Computed values

cubic Ti₆NbIn [Pm3̄]
functional: r2SCAN
magnitude of e²qQ/h at the Nb site: 6.68 MHz
highest ν_NQR(Nb): 1.11 MHz
V_zz at the In nucleus: -0.62 ×10²¹ V/m²
asymmetry parameter of the electric field gradient at In: 0.00
magnitude of e²qQ/h at the In site: 11.5 MHz
highest ν_NQR(In): 1.92 MHz

monoclinic Ca₂Cu₂Ge [C2/c]
functional: r2SCAN
magnitude of e²qQ/h at the Cu site: 47.7 MHz
highest ν_NQR(Cu): 23.9 MHz
V_zz at the Ge nucleus: -2.34 ×10²¹ V/m²
asymmetry parameter of the electric field gradient at Ge: 0.24
magnitude of e²qQ/h at the Ge site: 11.1 MHz
highest ν_NQR(Ge): 1.84 MHz

cubic La₂Ti₃O₉ [I23]
functional: r2SCAN
magnitude of e²qQ/h at the Ti site: 14.6 MHz
highest ν_NQR(Ti): 2.88 MHz

rhombohedral Be₂(BO₃)I [R3̄c]
functional: r2SCAN
magnitude of e²qQ/h at the B site: 2.53 MHz
highest ν_NQR(B): 1.27 MHz
V_zz at the O nucleus: 6.31 ×10²¹ V/m²
asymmetry parameter of the electric field gradient at O: 0.77
magnitude of e²qQ/h at the O site: 3.90 MHz
highest ν_NQR(O): 1.07 MHz

Co2PdGe2 [P4/mbm]
functional: r2SCAN
magnitude of e²qQ/h at the Pd site: 97.3 MHz
highest ν_NQR(Pd): 29.2 MHz
V_zz at the Ge nucleus: 5.45 ×10²¹ V/m²
asymmetry parameter of the electric field gradient at Ge: 0.87
magnitude of e²qQ/h at the Ge site: 25.8 MHz
highest ν_NQR(Ge): 4.03 MHz

monoclinic BaNiFeF₇ [Cc]
functional: r²SCAN+U
magnitude of e²qQ/h at the Ni site: 8.84 MHz
highest ν_NQR(Ni): 4.43 MHz
V_zz at the Fe nucleus: -3.88 ×10²¹ V/m²
asymmetry parameter of the electric field gradient at Fe: 0.22

tetragonal CaZr(AsO₄)₂ [I4̄m2]
functional: r2SCAN
magnitude of e²qQ/h at the Zr site: 16.7 MHz
highest ν_NQR(Zr): 5.02 MHz

monoclinic BaNiZn₁₁ [C2/m]
functional: r2SCAN
magnitude of e²qQ/h at the Ni site: 6.45 MHz
highest ν_NQR(Ni): 3.22 MHz

BaLaCoO4 [P212121]
functional: r²SCAN+U
magnitude of e²qQ/h at the La site: 36.9 MHz
highest ν_NQR(La): 7.61 MHz
V_zz at the Co nucleus: -8.70 ×10²¹ V/m²
asymmetry parameter of the electric field gradient at Co: 0.65
magnitude of e²qQ/h at the Co site: 88.4 MHz
highest ν_NQR(Co): 18.1 MHz

CsBS3O11 [P21/c]
functional: r2SCAN
magnitude of e²qQ/h at the B site: 0.532 MHz
highest ν_NQR(B): 0.285 MHz

monoclinic KCaMnBr₅ [C2/c]
functional: r²SCAN+U+rVV10
magnitude of e²qQ/h at the Ca site: 2.28 MHz
highest ν_NQR(Ca): 0.487 MHz
V_zz at the Mn nucleus: -1.47 ×10²¹ V/m²
asymmetry parameter of the electric field gradient at Mn: 0.93
magnitude of e²qQ/h at the Mn site: 11.7 MHz
highest ν_NQR(Mn): 3.13 MHz

tetragonal CaCu₄Au₈ [I4/mmm]
functional: r2SCAN
magnitude of e²qQ/h at the Cu site: 13.5 MHz
highest ν_NQR(Cu): 7.29 MHz

MgNiAs [R-3m]
functional: r2SCAN
magnitude of e²qQ/h at the Ni site: 7.35 MHz
highest ν_NQR(Ni): 3.68 MHz

monoclinic VCrP₄ [Cm]
functional: r2SCAN
magnitude of e²qQ/h at the Cr site: 18.6 MHz
highest ν_NQR(Cr): 9.37 MHz

monoclinic CsAuAsS₃ [C2/m]
functional: r²SCAN+rVV10
magnitude of e²qQ/h at the As site: 39.4 MHz
highest ν_NQR(As): 19.8 MHz

Sc2CoSi2 [Pbam]
functional: r2SCAN
magnitude of e²qQ/h at the Co site: 29.9 MHz
highest ν_NQR(Co): 6.29 MHz
V_zz at the Si nucleus: 2.65 ×10²¹ V/m²
asymmetry parameter of the electric field gradient at Si: 0.59